1. beta-N4Si3 (space group P63/m, no. 176), B–P defect pair (B_Si–P_Si), charge +1, C1 symmetry: HSE06 at r²SCAN's lattice (remark: the defect has a further local mode, which wasn't calculated) mean distance from P to 4 N neighbours (for the defect's P, 84-site cell, one k-point) 1.663 Å, mean distance from B to 2 N neighbours (for the defect's B, 84-site cell, one k-point) 1.562 Å